DFT results

Compound, Symmetry, System, Functional, Result
NiSiP2, No. 156, -, r²SCAN, lattice constant a 3.471 Å; lattice constant c 6.395 Å
CaNi4Si6, No. 121, "(001) face, 12.6 Å thin film", LDA, work function 4.4 eV